Calculated properties

formula  functional  remark  result
amorphous Zn28Ga27In23Sn22 oxide  r²SCAN  a learned potential made the glass  static dielectric constant 13.400
amorphous Ga30As6Te64  r2SCAN+rVV10  a learned potential made the glass  specific heat capacity in the harmonic approximation at 500 K 0.230 kJ/(kg K); specific heat capacity in the harmonic approximation at 600 K 0.231 kJ/(kg K)